DFT results

With ωB97M-V/SMD//B3LYP-D4 with no outer waters, we obtain for [Cd(C₂HO₄)(H₂O)₅]⁺(aq) (octahedral, singlet, ligand bound by 1 carboxyl O, protonated at carboxyl O; ligand, in any protonation state: oxalate) a Cd–O(carboxyl) Wiberg bond index of 0.12, a smallest Cd–O(water) Wiberg bond index (WBI) of 0.10 and a largest Wiberg index between cadmium and any aqua ligand of 0.12.